Simulation summary

We ran r2SCAN+rVV10 on TiO2 in the rutile structure with Dy on 1 of the Ti sites and F on 1 of the O sites in 8 formula units (most stable ordering identified (Cm), optimized at zero stress, undistorted rutile axes labeled so that a ≤ b) (remark: not checked against measurements; undoped rutile TiO2 comes out much too soft; includes local shifts around the defects) and found that its mean Ti polar displacement along the a axis is 0.051 Å, its avg. Ti polar shift ∥ b is 0.051 Å, its average Ti polar off-centering along c is 0.004 Å and its ionic polarization P_ion (nominal charges) is 12.9 μC cm⁻².
When tungsten-doped TiO2 (anatase) with titanium vacancies (Ti sites per 8 f.u.: 2 substituted, 1 empty) (most favorable arrangement found, P2 symmetry, no external stress, a ≤ b in the ideal anatase frame) is calculated with LDA (remark: not checked against measurements; includes local shifts around the defects), the mean Ti polar displacement along the a axis is 0.023 Å, the avg. Ti polar shift ∥ b is 0.023 Å, the average Ti polar off-centering along c is 0.000 Å and the ionic polarization P_ion (nominal charges) is 5.4 μC cm⁻².
When a perovskite (SrTiO3)_4 cell with Y occupying 1 and Ta occupying 1 of the Ti positions (most stable configuration found, fully relaxed, P1 symmetry, pseudocubic a ≤ b ≤ c) is calculated with LDA (remark: not checked against measurements; omits the quantum motion that keeps real SrTiO3 non-polar; includes local shifts around the defects), the mean Ti polar displacement along the a axis is 0.033 Å, the avg. Ti polar shift ∥ b is 0.117 Å and the average Ti polar off-centering along c is 0.129 Å.
We ran PBEsol on Zr-substituted perovskite SrTiO3 (1 Zr on Ti sites per 8 formula units) (stress-free, space group R3, pseudocubic axes a ≤ b ≤ c) (remark: not checked against measurements; omits the quantum motion that keeps real SrTiO3 non-polar; includes local shifts around the defects) and found that its mean Ti polar displacement along the a axis is 0.074 Å, its avg. Ti polar shift ∥ b is 0.074 Å and its average Ti polar off-centering along c is 0.074 Å.
When La/Al co-doped SrTiO3 perovskite (1 La replacing Sr and 1 Al replacing Ti per 4 f.u.) (lowest arrangement found, (001) film clamped to the lattice of SrRuO3, space group P1, pseudocubic axes a ≤ b) is calculated with LDA (remark: not checked against measurements; for one orientation of the dopants; omits the quantum motion that keeps real SrTiO3 non-polar; includes local shifts around the defects), the mean Ti polar displacement along the a axis is 0.020 Å, the avg. Ti polar shift ∥ b is 0.005 Å and the average Ti polar off-centering along c is 0.007 Å.
We ran r2SCAN+rVV10 on perovskite-phase SrTiO3 with 1 zinc substituted for titanium and 1 oxygen vacancy for every 8 formula units (most stable configuration found, fully relaxed, P1 symmetry, pseudocubic a ≤ b ≤ c) (remark: not checked against measurements; its symmetry isn't settled; omits the quantum motion that keeps real SrTiO3 non-polar; includes local shifts around the defects) and found that its mean Ti polar displacement along the a axis is 0.024 Å, its avg. Ti polar shift ∥ b is 0.022 Å and its average Ti polar off-centering along c is 0.001 Å.
We ran LDA on rutile-phase TiO2 with 3 substitutional Hf on the Ti sublattice per 8-formula-unit supercell (one fully relaxed SQS cell, Imm2, axes of the ideal rutile cell, a ≤ b) (remark: not checked against measurements; undoped rutile TiO2 comes out much too soft; includes local shifts around the defects) and found that its mean Ti polar displacement along the a axis is 0.080 Å, its avg. Ti polar shift ∥ b is 0.080 Å and its average Ti polar off-centering along c is 0.000 Å.
We ran PBEsol on a rutile TiO2 supercell (16 formula units) containing 1 oxygen vacancy and 2 Bi substituting for Ti (most stable ordering identified (Cm), optimized at zero stress, undistorted rutile axes labeled so that a ≤ b) (remark: not checked against measurements; the rutile cell can't hold a distortion that may lower it; undoped rutile TiO2 comes out much too soft; includes local shifts around the defects) and found that its mean Ti polar displacement along the a axis is 0.026 Å, its avg. Ti polar shift ∥ b is 0.026 Å and its average Ti polar off-centering along c is 0.041 Å.
We ran LDA on rutile-type TiO2 with 2 La and 1 Mo substituted on the Ti sublattice per 8-formula-unit cell (lowest-energy arrangement identified, zero stress, space group P1, ideal rutile cell setting with a ≤ b) (remark: not checked against measurements; the rutile cell is partly reconstructed; undoped rutile TiO2 comes out much too soft; includes local shifts around the defects) and found that its mean Ti polar displacement along the a axis is 0.051 Å, its avg. Ti polar shift ∥ b is 0.074 Å and its average Ti polar off-centering along c is 0.230 Å.
When Ba-substituted perovskite SrTiO3 (3 Ba on Sr sites per 4 formula units) (lowest arrangement found, (001) film at 0% biaxial strain, space group Pm, pseudocubic axes a ≤ b) is calculated with PBEsol (remark: not checked against measurements; for one orientation of the dopants; omits the quantum motion that keeps real SrTiO3 non-polar; includes local shifts around the defects), the mean Ti polar displacement along the a axis is 0.090 Å, the avg. Ti polar shift ∥ b is 0.090 Å and the average Ti polar off-centering along c is 0.088 Å.
We ran PBEsol on anatase TiO2 with 1 Ga for Ti and 1 P for Ti in 16 formula units (lowest arrangement found, stress-free, space group P1, the ideal anatase cell's axes a ≤ b) (remark: not checked against measurements; includes local shifts around the defects) and found that its mean Ti polar displacement along the a axis is 0.010 Å, its avg. Ti polar shift ∥ b is 0.006 Å and its average Ti polar off-centering along c is 0.011 Å.
When perovskite CaTiO3 ((001) film at -3% biaxial strain, space group Pm, pseudocubic axes a ≤ b) is calculated with LDA (remark: not checked against measurements), the mean Ti polar displacement along the a axis is 0.001 Å, the avg. Ti polar shift ∥ b is 0.000 Å and the average Ti polar off-centering along c is 0.108 Å.